r2SCAN+rVV10 predicts that NaPbBiO3 in P21/m has an electron affinity (EA) of a single layer of 1.91 eV, a geometric thickness of one layer (without vdW radii) of 2.76 Å, a layer-to-layer distance in the crystal of 5.95 Å and a nearest atom-pair distance across the interlayer gap of 3.72 Å.
r2SCAN+rVV10 predicts that PtSeO3 in P21/m has an electron affinity (EA) of a single layer of 3.26 eV, a geometric thickness of one layer (without vdW radii) of 3.92 Å, a layer-to-layer distance in the crystal of 5.25 Å and a nearest atom-pair distance across the interlayer gap of 2.88 Å.
r2SCAN+rVV10 predicts that CaSb2F12 in P-1 has an electron affinity (EA) of a single layer of 5.07 eV, a geometric thickness of one layer (without vdW radii) of 7.53 Å, a layer-to-layer distance in the crystal of 8.22 Å and a nearest atom-pair distance across the interlayer gap of 2.80 Å.
r2SCAN+rVV10 gives HgAs2 in C2/m an electron affinity (EA) of a single layer of 4.63 eV, a geometric thickness of one layer (without vdW radii) of 2.60 Å, a layer-to-layer distance in the crystal of 3.46 Å and a nearest atom-pair distance across the interlayer gap of 3.25 Å.
r2SCAN+rVV10 gives CePuBr6 in C2/m an electron affinity (EA) of a single layer of 5.06 eV, a single-layer total magnetization of 6 μB per formula unit, a geometric thickness of one layer (without vdW radii) of 3.89 Å, a layer strain upon isolation from the bulk of 0.0 %, a layer-to-layer distance in the crystal of 5.83 Å and a nearest atom-pair distance across the interlayer gap of 3.89 Å.
r2SCAN+rVV10 gives NaAu2PSe4 in I222 an electron affinity (EA) of a single layer of 3.61 eV, a geometric thickness of one layer (without vdW radii) of 2.84 Å, a layer-to-layer distance in the crystal of 4.47 Å and a nearest atom-pair distance across the interlayer gap of 3.39 Å.
r2SCAN+rVV10 predicts that NaUCl6 in C2/m has an electron affinity (EA) of a single layer of 5.59 eV, a single-layer total magnetization of 1 μB per formula unit, a geometric thickness of one layer (without vdW radii) of 3.55 Å, a layer-to-layer distance in the crystal of 5.43 Å and a nearest atom-pair distance across the interlayer gap of 3.67 Å.
r2SCAN+rVV10 predicts that TlAcI in R-3m has an electron affinity (EA) of a single layer of 3.38 eV, a geometric thickness of one layer (without vdW radii) of 8.63 Å, a layer strain upon isolation from the bulk of -0.2 %, a layer-to-layer distance in the crystal of 11.82 Å and a nearest atom-pair distance across the interlayer gap of 4.27 Å.